bare TiN(100), reaction [C2H6N]* + Ru(PhEt)(Et-chd) → [C2H6N]Ru(PhEt)* + Et-chd (Ru(PhEt)(Et-chd) = (1-ethyl-1,4-cyclohexadiene)(ethylbenzene)ruthenium) at a full inhibitor layer of bis(dimethylamino)dimethylsilane (bound by SiMe2(NMe2)2 → SiC4H12N* + C2H6N*; 1.1 per nm²), 1.78 nm² cell, gas at 10 Pa by transition-state theory on optB88-vdW//r2SCAN+rVV10 (remark: not checked against measurements; a spectator ligand has slipped on or left its metal; from a constrained structure, not a true saddle; its electronic state is in doubt; with estimated vibrations) => log10 of net reaction events per site per second at 150 °C, disregarding competing reactions -26.5, log10 of net reaction events per site per second at 250 °C, disregarding competing reactions -21.7, log10 of net reaction events per site per second at 350 °C, disregarding competing reactions -18.4
the gas-phase abstraction MoOF4 + H → MoOF3 + HF by PBE0-D3(BJ)//ωB97X-D3(BJ) (remark: the same calculation in ωB97M-V missed its lab check on transition metals' reaction enthalpies) => reaction enthalpy ΔH_r (298 K) -129.1 kJ mol⁻¹
HfO2/SiO2 on Si(001) (model 2), Si atom (bonded to 3 Si at 2.31 to 2.35 Å; 0.0 Å from the defect's centre; 0.8 Å into the Si from the Si/SiO2 interface at the channel's upper face) at a Si dangling bond (backed by three Si) (charge 0; spin moment 1 μB; 0.8 Å into the Si from the Si/SiO2 interface at the channel's upper face) in a stack by HSE06 (remark: one small model of the interface) => ground-state intrinsic atomic orbital (IAO) charge on the silicon atom -0.04 e
amorphous In-Ga-Zn oxide (In:Ga:Zn = 1:3:2), O vacancy (charge +1; the missing O was bonded to 1 In, 1 Ga and 1 Zn; nearest metals Zn at 1.7 Å, Ga at 1.9 Å, In at 2.6 Å, Ga at 3.0 Å and Ga at 3.0 Å) by r²SCAN (remark: not checked against measurements; a learned potential made the glass; this form is never the stable one in HSE06) => standard deviation of the full EPR spectrum due to In, Ga and H hyperfine splittings 68.3 mT, root-mean-square width of the entire electron spin resonance spectrum arising from indium, gallium and hydrogen hyperfine interactions (neglecting the nucleus that broadens it most) 11.2 mT, normalized participation ratio of the spin density (~170-atom cell) 0.045
short-circuited Cu(110)/wurtzite AlN(0001)/Cu(110) capacitor, 8 cation planes thick, fcc Cu strained to fit the film, abrupt single-domain model, planes counted from the interface that the polarization points away from by r2SCAN+rVV10 (remark: not checked against measurements) => avg. cation Bader charge, cation plane no. 7 2.41 e, avg. cation Bader charge, cation plane no. 8 2.26 e
NO on Si-terminated NbSi2(10-12) by detailed balance with unit sticking on r2SCAN+rVV10//rev-vdW-DF2 (remark: the same calculation in rev-vdW-DF2 missed its lab check on binding energies; the surface itself rearranges; some starts fell apart, so it may be short-lived) => log10(k_d/s⁻¹) for desorption at 200 °C -12.4, log10(k_d/s⁻¹) for desorption at 300 °C -7.2, log10(k_d/s⁻¹) for desorption at 400 °C -3.7
amorphous TiO2 film surface with an areal OH density of 4.1/nm², MoCl5 adsorbed on a full inhibitor layer of bis(dimethylamino)dimethylsilane (bound by SiMe2(NMe2)2 + H* → SiC4H12N* + C2H7N; 2.0 per nm²), 1.46 nm² cell, gas at 10 Pa by transition-state theory on HSE06-D3(BJ)//r2SCAN+rVV10 (remark: not checked against measurements; its electronic state is in doubt; one patch of a glass that a learned potential made; the adsorbed precursor is ionized, so this holds only at about one per cell; with estimated vibrations) => log10 θ_eq of the intact molecule at 400 °C, neglecting reactions -7.0
reaction AlH2(acac)* → AlH(acac)* + H* on Ir(111), acac: acetylacetonate by harmonic transition-state theory on RPBE//rev-vdW-DF2 => log10 k_b (s⁻¹ per site, unit coverages) at 300 °C 12.7, log10 of the reaction probability per gas-surface collision at 300 °C 0.0
fluorinated alpha-Al2O3(0001), 10.2 F/nm², reaction Al* + 3 F* + 2 C2H6(g) → Al vacancy + AlF(C2H5)2(g) + 2 HF(g) at a top Al atom (originally bonded to 3 F and 3 O), in a rebuilt form of the surface, 1.37 nm² cell by RPBE//r2SCAN+rVV10 (remark: r2SCAN+rVV10 missed its lab check on which materials etch; the starting site has a lower form; the surface has many rebuilt forms, and lower ones may exist) => ΔE_overall per atom removed 6.64 eV
amorphous HfO2 film surface with an areal OH density of 6.7/nm², reaction [C5H9O2]* + HfCp(NMe2)3 → NMe2* + [C5H9O2]Hf(C5H5)(NMe2)2* (HfCp(NMe2)3 = (cyclopentadienyl)tris(dimethylamido)hafnium) at a full inhibitor layer of pivalic acid (bound by tBuCOOH + OH* → C5H9O2* + H2O; 3.3 per nm²), less one molecule per cell,, 1.19 nm² cell, gas at 10 Pa by transition-state theory on rev-vdW-DF2//r2SCAN+rVV10 (remark: not checked against measurements; a product has no bond to the surface, and might desorb; an unconfirmed saddle; one patch of a glass that a learned potential made; with estimated vibrations) => log10 of net reaction events per site per second at 150 °C, disregarding competing reactions -20.8, log10 of net reaction events per site per second at 250 °C, disregarding competing reactions -17.9, log10 of net reaction events per site per second at 350 °C, disregarding competing reactions -16.0
amorphous SiO2 surface model (OH coverage = 4.1 nm⁻²), band of the C-C stretch of CH3 bonded to C (mixed with the wag of CH2 bonded to C and Si; one mode per cell) at the reacting site after the step O-H* + Si(nPr)Cl3 → O-Si(nPr)Cl2* + HCl, 1.5 nm² cell by r2SCAN+rVV10 (remark: not checked against measurements; one small patch, and a learned potential made the glass; the product may have lower forms) => per-cell infrared absorption intensity for light polarized normal to the surface 0.0 km/mol
SiHOC(CF3)(CHC(CF3)(O))* → SiOC(CF3)(CHC(CF3)(O))* + H* on Ru(0001) by optB88-vdW//rev-vdW-DF2 (remark: the same calculation in rev-vdW-DF2 missed its lab check) => activation barrier relative to the adsorbed reactant 0.17 eV
gaseous MoCl5(NHMe2)⁻, triplet, anion of: pentachloro(dimethylamine)molybdenum by r2SCAN-D4//ωB97X-D3(BJ) (remark: the singlet is spin-contaminated, so the true gap is probably about twice this) => relative electronic energy of the singlet (triplet = 0) 0.38 eV
free-standing (110) slab of monoclinic (P21/c) Hf0.5Zr0.5O2 with 7 cation layers, Hf and Zr in alternate planes, bare by HSE06 on r2SCAN+rVV10 geometries (remark: not checked against measurements; the k-mesh can miss a band edge) => bulk-based electron affinity of the surface with the higher vacuum level 1.53 eV, depth of the bulk conduction band minimum below vacuum on the lower-vacuum-level side 1.40 eV
wurtzite AlN in #186, B interstitial, charge +3, no free-carrier scattering, averaged over directions by PBEsol (partly with r2SCAN force constants) + T-matrix and Boltzmann transport (remark: the same calculation in r2SCAN missed its lab check on dopants that give free carriers; the defect's scattering is probably a little low; from a small supercell, whose images affect the defect strongly) => defect concentration for a 10% reduction in lattice thermal conductivity at 300 K 3.6e+18 cm⁻³, defect concentration for a 50% reduction in lattice thermal conductivity at 300 K 4.9e+19 cm⁻³
the reaction SiHCl* → SiCl* + H* on Si-terminated NiSi2(111) by r2SCAN+rVV10//rev-vdW-DF2 (remark: not checked against measurements) => Δ_rE for separately adsorbed species -0.05 eV